First-principles data

We ran DFT (r2SCAN) on a pair made of substitutional As and substitutional C in diamond cubic Si (Fd-3m) (net spin 1 μB at charge 0 and 0 μB at charge -1) (remark: the pair isn't bound at some charges) and found that its ΔQ (0/-1) is 1.02 amu^½ Å and its largest atomic displacement between the 0 and -1 charge states is 0.16 angstrom.
When an ordered monolayer of the carboxylic acid C5H10O2 (R-COOH → RCOO* + ½ H2, R = butyl) on pristine (100) face of TiN (3.2 molecules per nm², 2 per cell) is calculated with rev-vdW-DF2, the number of gauche defects in the tails is 0 per cell, the average number of bonds to the surface is 2 per molecule and the mean molecule–substrate oxygen–titanium bond distance is 2.08 angstrom.
We ran LC-ωPBE-D3(BJ)/SMD//B3LYP-D4 on the aqueous cleavage of the Si-O bond of SiH(OH)2-OSiH3 (a cluster model of hydrogen silsesquioxane) by HF with H3O⁺ (3 further explicit waters, etchant at 1 mol/L, its parts already together, associative path) (remark: this method missed its lab check) and found that its activation free energy at 25 °C (largest rise from the reactants or any earlier minimum) is 64.6 kJ/mol and its lg(k/s⁻¹) per bond from Eyring theory at 25 °C and c(preassociated etchant) = 1 mol/L is 1.5.
We ran binary-encounter-Bethe (BEB) theory on Hartree-Fock orbitals with an ωB97M-V threshold on gaseous La(iPrCp)3 (name: tris(isopropylcyclopentadienyl)lanthanum) (remark: not checked against measurements; its ionization threshold is unsure; Hartree-Fock's electronic state may differ from DFT's) and found that its electron collisional ionisation rate coefficient in a Maxwellian plasma with kT_e = 2 eV is 2.8e-15 m³/s, its electron collisional ionisation rate coefficient in a Maxwellian plasma with kT_e = 3 eV is 1.7e-14 m³/s, its electron collisional ionisation rate coefficient in a Maxwellian plasma with kT_e = 5 eV is 9e-14 m³/s and its electron collisional ionisation rate coefficient in a Maxwellian plasma with kT_e = 10 eV is 4.3e-13 m³/s.
When the reaction SiI3* → SiI2* + I* on Si-terminated TaSi2(10-12) is calculated with harmonic transition-state theory on rev-vdW-DF2 (remark: this method missed its lab check on barriers; the surface itself rearranges), the log10 of the reverse reaction rate per site in s⁻¹ at unit coverages and 300 °C is 8.1.
When the reaction HF(g) → HF(surface, split or whole) on amorphous HfO2 with a starting OH coverage of 6.7 nm⁻² and an adsorbed HF loading of 1.7 nm⁻² (1.20 nm² cell) is calculated with RPBE//r²SCAN+rVV10 (remark: not checked against measurements; a rebuilt layer, which a real surface needn't reach; one patch of a glass that a learned potential made), the mean reaction energy between zero coverage and this coverage is -1.23 eV and the mean ΔE_rxn from 0.8 nm⁻² up to this coverage is -1.30 eV.
We ran binary-encounter-Bethe (BEB) theory on Hartree-Fock orbitals with an ωB97M-V threshold on gaseous NF2Br (name: bromodifluoroamine) (remark: not checked against measurements) and found that its electron collisional ionisation rate coefficient in a Maxwellian plasma with kT_e = 2 eV is 8.2e-17 m³/s, its electron collisional ionisation rate coefficient in a Maxwellian plasma with kT_e = 3 eV is 8.4e-16 m³/s, its electron collisional ionisation rate coefficient in a Maxwellian plasma with kT_e = 5 eV is 6.4e-15 m³/s and its electron collisional ionisation rate coefficient in a Maxwellian plasma with kT_e = 10 eV is 3.8e-14 m³/s.
When the noncentrosymmetric orthorhombic Pca2₁ polymorph of ZrO2 ((111) film at +3% biaxial strain) is calculated with DFT (r2SCAN) (remark: not checked against measurements), the mean strain-clamped static permittivity, electronic plus ionic is 32.4, the ε_⊥ (static, normal to the film plane, fixed strain) is 32.0, the ε_∞ (mean) is 5.00, the long-axis (a) static dielectric constant, strain-clamped is 22.2, the ε_b at fixed strain (static) is 35.0 and the κ along the polar axis c (static, fixed strain) is 40.1.
When an F atom (bonded to Ru of the surface; one of 2 alike) of reacted SF6 (split into F3S (with no bond to the surface) and 3 × F (on Ru)) on 0.25 ML O(hcp)/Ru(0001)-(2×2) (coverage 0.99 per nm²) is calculated with PBEsol ΔSCF on r²SCAN+rVV10 geometries (remark: not checked against measurements; other products may be lower), the ΔBE(F 1s) vs. F bonded to S in SF6(g) (adsorbate-free surface work function Φ added) is -6.38 eV.
When the gas-phase dissociative ionization e⁻ + BiI2 → BiI⁺ + I + 2 e⁻ is calculated with ωB97M-V//ωB97X-D3(BJ) (remark: not checked against measurements), the thermochemical reaction threshold ΔE(0 K) is 9.46 eV.
We ran DFT (r2SCAN) on an O atom (bonded to 2 Ga and 1 Zn; 3.08 Å from the defect) at an O vacancy holding one H (charge +1; as H on metal; the missing O was bonded to 2 Ga and 1 Zn; nearest metals Ga at 1.7 Å, Zn at 2.9 Å, Ga at 3.0 Å, Zn at 3.4 Å and Zn at 3.4 Å) in amorphous Ga-Zn oxide (Ga:Zn = 1:2) (remark: such values missed their lab check; a learned potential made the glass) and found that its nuclear quadrupole coupling constant C_Q of ¹⁷O is -3.55 MHz and its quadrupolar asymmetry parameter η_Q is 0.88.
When V_Nb migration in bcc Nb (path: a nearest-neighbour hop) is calculated with RPBE (remark: an unconfirmed saddle; the same calculation in PBEsol missed its lab check), the ΔP_min, lowest principal value of the transition-state elastic dipole tensor less the orientational average of the ground-state one (P > 0 for expansion) is -5.6 eV, the second-largest eigenvalue of the migration dipole tensor P_sad − ⟨P_gs⟩, ground state averaged over its orientations, positive sign for dilation is 2.8 eV and the largest principal value of the saddle-point elastic dipole tensor relative to the orientationally averaged ground-state dipole tensor (positive for lattice expansion) is 2.8 eV.
When Cr on Al's site in AlSb (F-43m) is calculated with r²SCAN+rVV10 with HSE06 band edges (remark: such peaks were too low in GaN; this method missed its lab check on levels), the photoluminescence peak energy for radiative recombination of a conduction-band electron with the defect in charge state 0 is 0.80 eV.
We ran CCSD(T)//ωB97X-D3(BJ) on the NH2⁻ + InF2 fragmentation channel in DEA to gaseous InF2(NH2) (remark: not checked against measurements) and found that its thermochemical reaction threshold ΔE(0 K) is 2.24 eV.
Measurements on Cu (Fm-3m) find a mean surface energy of 1.725 J/m². When the (354) surface of Cu (Fm-3m) (unreconstructed, vicinal to (111)) is calculated with LDA on rescaled PBEsol geometries (remark: not checked against measurements), the surface energy γ is 1.98 J m-2.
When an originally bare rutile-type SnO2(110) slab with 0.8 O nm⁻² removed and 2 Cl added in place of each (1.29 nm² cell) is calculated with r²SCAN+rVV10 (remark: sensitive to the slab's thickness), the E_v of the slab's upper half relative to E_vac is -7.82 eV and the LUMO level of the upper half of the slab relative to vacuum is -6.54 eV.
When interstitial O in A-type La2O3 (charge -1, spin 1/2, about C2h symmetry, nucleus: O with 4 La at 2.35 to 2.41 Å and 1 O at 2.47 Å, 2.47 Å from the atom with the most spin, mean of 2 alike) is calculated with r²SCAN on HSE06 geometries (remark: this charge is never the stable one), the nuclear quadrupole coupling constant of ¹⁷O is -0.82 MHz and the atomic spin population (Voronoi partitioning) is 0.120 electrons.
When fluorine substituting for oxygen in amorphous indium gallium oxide with In:Ga = 2:1 is calculated with HSE06 (relaxed in HSE06) (remark: a learned potential made the glass; not checked against measurements; some of its traps are shallow in r2SCAN, and may ionise in a larger cell), the standard deviation of the ε(+1/-1) transition level across defect sites is 0.35 eV.
When the gas-phase ion-pair formation e⁻ + HiPr-fmd → (CH3)2CHNCHNH⁻ + iPr⁺ + e⁻ (parent molecule: N,N'-diisopropylformamidine) is calculated with B2GP-PLYP-D3(BJ)//ωB97X-D3(BJ) (remark: not checked against measurements), the thermochemical reaction threshold ΔE(0 K) is 8.81 eV.
We ran HSE06 on r²SCAN geometries on an O atom (bonded to 1 In and 2 Zn; 3.94 Å from the defect) at interstitial H (charge -1; as a hydroxyl; nearest metals Zn at 2.3 Å, Zn at 2.3 Å, Zn at 2.5 Å, In at 2.7 Å and In at 3.1 Å) in amorphous In-Ga-Zn-O (In:Ga:Zn = 4:2:3) (remark: such values missed their lab check; a learned potential made the glass; it may ionize in a larger cell; metals trap two of the electrons, and in HSE06 such forms are almost never as stable as charge +1) and found that its nuclear quadrupole coupling constant C_Q of ¹⁷O is 4.43 MHz.
When H⁺ bound to O at the 180° (100) domain wall in orthorhombic Pca2_1 Hf0.5Zr0.5O2 (with the tetragonal pattern kept and the polar layers in register, cations ordered in planes that alternate along c, charge +1, defect at (0.25, 0.25, 0.25) of the non-polar parent's cell, 4-fold O site, one defect per 51 Å² of wall, wall moving with oxygen staying in its cation tetrahedron) is calculated with r²SCAN+rVV10 (remark: not checked against measurements; the proton changes its anion as the wall passes; the fixed cell favours places midway through a step; depends on the cell's width; a lower path may be missing; a well on the path isn't counted; uncorrected for its images' field, which can attract the wall; the defect changes its form as the wall passes), the ΔE‡ of the domain-wall step through the defect, easier direction is 0.281 eV and the activation energy for the domain wall to step through the defect (harder direction) is 0.340 eV.
When Li/Nb co-substituted GaN in the layered hexagonal phase, kept flat, with cation-site fractions of 8.33% and 8.33%, respectively (stress-free, one quasi-random Ga40Li4Nb4N48 cell) is calculated with r²SCAN+rVV10 (remark: not checked against measurements), the lattice constant a is 3.330 angstrom and the c-axis lattice constant is 4.670 angstrom.
We ran scalar-relativistic r²SCAN on a pair of neutral N and Mo atoms in vacuum (lowest electronic state found, spin-unrestricted) and found that its net number of unpaired spins at a separation of 1.1 Å is 3, its net number of unpaired spins at a separation of 1.2 Å is 3, its net number of unpaired spins at a separation of 1.3 Å is 3, its net number of unpaired spins at a separation of 1.4 Å is 3 and its net number of unpaired spins at a separation of 1.5 Å is 3.
When an intermediate of the gas-phase ligand exchange Al(C2H5)3 + AlH3 → AlH(C2H5)2 + AlH2(C2H5) (singlet, with both the old and the new bonds) is calculated with ωB97M-V//ωB97X-D3(BJ) (remark: not checked against measurements), the enthalpy at 298 K with respect to the infinitely separated reactants is -117.8 kJ/mol.